Calculated properties

Formula	Method	Remark	0 K thermochemical threshold energy [eV]
the gas-phase dissociative ionization e⁻ + BHMeCl → BMeCl + H⁺ + 2 e⁻	CCSD(T)//ωB97X-D3(BJ)	not checked against measurements	18.04